Computed values

CHGNet 0.3.0+D3(BJ) (machine-learned potential) predicts that ordered W0.75Mo0.25S2 [P-6m2, #187] (remark: without LO-TO splitting) has a highest phonon wavenumber at q = 0 (without LO–TO splitting) of 422 1/cm.

MACE-MPA-0 (machine-learned potential) gives HfRuPb2O6 [I4/m, #87] (remark: without LO-TO splitting) a highest phonon wavenumber at q = 0 (without LO–TO splitting) of 721 1/cm.

PET-OMat-S (machine-learned potential) gives Al6WNb [P4/mmm, #123] (external pressure of 4 GPa) (remark: without LO-TO splitting) a highest phonon wavenumber at q = 0 (without LO–TO splitting) of 386 1/cm.

r2SCAN predicts that β-HGaO2 (remark: without LO-TO splitting) has a highest phonon wavenumber at q = 0 (without LO–TO splitting) of 2807 1/cm.